DFT results

Sb3AsTe6 (P21/m, no. 11), (10-1)-oriented surface, terminated by Te over Sb, Te and Sb and, on the other side, terminated by Te over As, Te and Sb / r²SCAN+rVV10 / mean surface excess energy per unit area: 0.25 J/m² / mean tensile surface stress averaged over in-plane directions: 0.2 N/m
B4C (tetraboron carbide) (P1, no. 1), (001)-oriented surface, terminated by 2 B over 2 B, C, C, 2 B, 2 B, B3C, 2 B, 2 B, C, C and 2 B and, on the other side, terminated by B3C over 2 B, 2 B, C, C and B / r²SCAN / mean surface excess energy per unit area: 3.15 J/m² / mean tensile surface stress averaged over in-plane directions: 0.1 N/m
Sr5AgGa2 (I4/mcm, no. 140), (101)-oriented surface, terminated by Sr over Ag and, on the other side, terminated by Ga over Sr and Sr / r²SCAN / mean surface excess energy per unit area: 0.58 J/m² / mean tensile surface stress averaged over in-plane directions: 0.1 N/m
Ca3AsBr3 (Pm-3m, no. 221), (100)-oriented surface, terminated by Ca2AsBr over CaBr2 and, on the other side, terminated by CaBr2 over Ca2AsBr / r²SCAN+rVV10 / mean surface excess energy per unit area: 0.44 J/m² / mean tensile surface stress averaged over in-plane directions: 0.7 N/m
Mg2FeTeO6 (P1, no. 1), (001)-oriented surface, terminated by Mg over 3 O and Te and, on the other side, terminated by Fe over 3 O / r²SCAN+U / mean surface excess energy per unit area: 0.78 J/m² / mean tensile surface stress averaged over in-plane directions: -1.7 N/m
Nb3Se4 (P63/m, no. 176), (11-20)-oriented surface, terminated by Se over Nb and, on the other side, terminated by Se over Nb and NbSe / r²SCAN / mean surface excess energy per unit area: 0.73 J/m² / mean tensile surface stress averaged over in-plane directions: 0.7 N/m
Mg8AgZn2 (C2/m), (100) surface, ending in Mg over Ag and, on the other side, ending in Mg over Mg and MgZn / r²SCAN / mean surface excess energy per unit area: 0.79 J/m² / mean tensile surface stress averaged over in-plane directions: 1.0 N/m
Y3Rh2AgIn3 (P-62m, no. 189), (11-21)-oriented surface, terminated by half a plane of Ag over In and, on the other side, terminated by half a plane of Ag over 2 Rh / r²SCAN / mean surface excess energy per unit area: 1.11 J/m² / mean tensile surface stress averaged over in-plane directions: 1.0 N/m
Y8CoIn3 (P63mc, no. 186), (0001)-oriented surface, terminated by 3 Y over 3 In and, on the other side, terminated by 3 Y over Y / r²SCAN / mean surface excess energy per unit area: 1.20 J/m² / mean tensile surface stress averaged over in-plane directions: 1.3 N/m
Nb7Mo (P4/mmm, no. 123), (001)-oriented surface, terminated by Nb over Nb, Nb, Nb and Mo and, on the other side, terminated by Nb over Nb, Nb and Mo / r²SCAN / mean surface excess energy per unit area: 2.48 J/m² / mean tensile surface stress averaged over in-plane directions: 0.3 N/m
C14 Laves phase TaFe2, (0001)-oriented surface, terminated by Ta over Fe and, on the other side, terminated by 3 Fe over Ta / r²SCAN / mean surface excess energy per unit area: 2.89 J/m² / mean tensile surface stress averaged over in-plane directions: 2.1 N/m
YNb6Sn6 (P6/mmm, no. 191), (10-10)-oriented surface, terminated by YNb2Sn2 over 2 Sn and, on the other side, terminated by 2 Sn over 4 Nb / r²SCAN / mean surface excess energy per unit area: 1.67 J/m² / mean tensile surface stress averaged over in-plane directions: 0.8 N/m
Fe3AlC (R-3m, no. 166), (10-11)-oriented surface, terminated by Fe2C over FeAl and, on the other side, terminated by FeAl over Fe2C / r²SCAN / mean surface excess energy per unit area: 1.98 J/m² / mean tensile surface stress averaged over in-plane directions: 1.6 N/m
MnCo2Al3 (P4/mmm, no. 123), (001)-oriented surface, terminated by Al over Co and, on the other side, terminated by Mn over Al / r²SCAN / mean surface excess energy per unit area: 1.85 J/m² / mean tensile surface stress averaged over in-plane directions: 1.4 N/m
delta′-niobium(III) nitride (P63/mmc, no. 194), (10-11)-oriented surface, terminated by Nb over N and, on the other side, terminated by N over Nb / r²SCAN / mean surface excess energy per unit area: 2.45 J/m² / mean tensile surface stress averaged over in-plane directions: 3.7 N/m
orthorhombic calcium hafnium oxide (Pnma, no. 62), (010)-oriented surface, terminated by O over Hf and, on the other side, terminated by CaO over O / r²SCAN / mean surface excess energy per unit area: 1.38 J/m² / E_SS − E_V (filled surface states): 0.72 eV / unoccupied surface-state position below the conduction band edge: 0.88 eV / mean tensile surface stress averaged over in-plane directions: 0.4 N/m